DFT results

DFT (r2SCAN) predicts that V₂Ni₄Pt₃ in C2/m, no. 12 has a volume of 12.6 Å³/atom.

DFT (r2SCAN) predicts that La6RuPdPt2 in R3 has a volume of 30.7 Å³/atom.